Task: estimate the HSE06 on r2SCAN geometries result for an O atom (bonded to 3 In; 2.94 Å from the defect) at an O vacancy holding two H (charge 0; as two H on metals; the missing O was bonded to 2 In, 1 Ga and 1 Zn; nearest metals In at 2.0 Å, Ga at 2.3 Å, In at 2.5 Å, Zn at 2.5 Å and Zn at 3.4 Å) in reduced-density amorphous InGaZnO₄ (ρ = 4.75 g cm⁻³) (remark: such values missed their lab check; a learned potential made the glass).
Answer: ¹⁷O quadrupolar coupling constant C_Q 5.81 MHz